First-principles data

We ran AM05 on a neutral Sn monovacancy in Cr2SnTe4 in I41/amd, no. 141 (28-atom supercell, elemental reference states) (remark: doubtful: it includes the strain energy of another functional's geometry) and found that its defect formation energy is 0.2 eV.
We ran HSE06 on a neutral Nb monovacancy (site 1 of 5) in RhMoNb14 in P4/mmm, no. 123 (32-atom supercell, elemental reference states) (remark: doubtful: it includes the strain energy of another functional's geometry) and found that its defect formation energy is 3.4 eV.